Computed values

Q: What does r²SCAN give for MgCd₂ZnO₄ (Imma)?
A: The occupation n_4d per Cd atom is 9.9, the barycentre of the filled part of the Cd 4d band referenced to the valence band edge Ev is -7.15 eV, the occupation n_3d per Zn atom is 9.9, the barycentre of the filled part of the Zn 3d band referenced to the valence band edge Ev is -4.81 eV, the occupation n_2p per O atom is 5.4 and the barycentre of the filled part of the O 2p band referenced to the valence band edge Ev is -2.52 eV.

Task: estimate the r²SCAN result for BaAu₂Zn₂In (P3̄m1).
Answer: occupation n_5p per Ba atom 6.0, occupied Ba 5p band centre relative to EF -13.90 eV, occupation n_5d per Au atom 9.7, occupied Au 5d band centre relative to EF -4.86 eV, occupation n_3d per Zn atom 10 and occupied Zn 3d band centre relative to EF -7.58 eV